Calculated properties

DFT-HSE06 run on intermetallic YNi₃Al₂ (Cmmm) finished: calculated bandgap energy = 0.00 eV
DFT-r2SCAN run on Cs₂MnF₂Cl₄ (I4/mmm) finished: largest local magnetic moment (spin contribution) = 2.675 μ_B
DFT-PBEsol run on TiZr3 (Pm-3m) finished: electron-phonon resistivity at 300 K = 38.8 μΩ-cm
PET-OMat-S (machine-learned potential) run on Rh₃AsP (I2₁2₁2₁), (100) in-plane biaxial strain of +2.4% finished: lowest zone-center optical phonon frequency (negative if imaginary) = -58.15 cm-1
DFT (LDA) run on Li₂Ga₂SeTe₃ (C2) finished: mean atomic volume = 26.7 Å³ per atom
DFT-r2SCAN run on GaAl2N3 (Imm2), -1% biaxial strain in the (001) plane finished: mean atomic volume = 10.6 Å³ per atom
MACE-MPA-0 (machine-learned potential) run on barium gold germanide (BaAuGe₃) (I4mm) finished: E_f = -0.45 eV atom⁻¹
DFT-PBEsol run on Na₂BeGeSe₂S₂ (C2) finished: total (electronic + ionic) dielectric constant = 9.9
Stillinger-Weber (force field) run on Hg₂Cd₂Se₃Te (P4̄m2) (remark: without LO-TO splitting) finished: highest-frequency Γ mode without LO–TO splitting = 250 cm-1
CAM-B3LYP run on PbRuTeO₆ (P312) finished: mean atomic volume = 14.4 Å³ per atom
PET-OMat-S+D3(BJ) (machine-learned potential) run on Sn3Si2Ge (Imm2), -0.5% biaxial strain in the (001) plane finished: mean atomic volume = 27.3 Å³ per atom
SCAN run on Ni3Sn-type La₃Al (remark: doubtful: it includes the strain energy of another functional's geometry) finished: E_f = -0.26 eV atom⁻¹
DFT-HSE06 run on TlNbOBr₄ (C2) finished: calculated minimum direct band gap = 2.106 eV
r2SCAN+rVV10 run on AgBSnO₄ (I4̄) finished: calculated minimum direct band gap = 1.453 eV
HISS run on NbVW (P-3m1), +5.4% shear strain between [0001] and [1-100] (remark: doubtful: it relaxed to a cell whose proportions differ from the given one's by over 8%) finished: lowest zone-center optical phonon frequency (negative if imaginary) = 120.9 cm-1
DFT (LDA) run on ZrTi₃N₄O₂ (Amm2) (remark: doubtful) finished: hole effective mass m_h* harmonically averaged over directions = 0.491 m_0